Q: What does r2SCAN give for the Ga_Zr–Cl_O complex in monoclinic ZrO2 in P21/c (net charge -2, at the O lattice position having 3 Zr atoms 2.05 to 2.16 Å away) (remark: such values missed their lab check, which had only other elements)?
A: The initial-state shift in Zr 3d core-electron binding energy (ΔCEBE) from its perfect-crystal value, for a single atom 2.6 Å from the defect center is -0.20 eV, the initial-state shift in Zr 3d core-electron binding energy (ΔCEBE) from its perfect-crystal value, for a single atom 3.1 Å from the defect center is -0.06 eV, the initial-state shift in Zr 3d core-electron binding energy (ΔCEBE) from its perfect-crystal value, for a single atom 3.4 Å from the defect center is -0.52 eV, the initial-state shift in Zr 3d core-electron binding energy (ΔCEBE) from its perfect-crystal value, for a single atom 3.6 Å from the defect center is -0.46 eV, the initial-state shift in Zr 3d core-electron binding energy (ΔCEBE) from its perfect-crystal value, for a single atom 4.4 Å from the defect center is -0.51 eV and the initial-state shift in Zr 3d core-electron binding energy (ΔCEBE) from its perfect-crystal value, for a single atom 5.0 Å from the defect center is -0.48 eV.

Q: What does r2SCAN give for the V_Zr–W_Hf complex in ordered Hf0.5Zr0.5O2 in Pc (0 charge state, polar o-phase, Hf and Zr ordered on alternate (001) planes) (remark: such values missed their lab check, which had only other elements)?
A: The initial-state shift in Zr 3d core-electron binding energy (ΔCEBE) from its perfect-crystal value, for a single atom 3.1 Å from the defect center is 0.27 eV and the initial-state shift in Hf 4f core-electron binding energy (ΔCEBE) from its perfect-crystal value, for a single atom 3.8 Å from the defect center is -0.18 eV.